Ge [No. 227], ordered alloy with Ti substituting for 1 of 16 Ge atoms, neutral Ge15Ti supercell, space group F-43m, (111)[11-2] shear, all other stress components relaxed / RPBE (remark: not checked against measurements; earlier instabilities weren't tested) / ideal shear strength (first peak of the true stress): 3.67 GPa / engineering shear strain at the peak stress: 20.4 % / change in the ideal shear strength from the pure host's: -25.7 %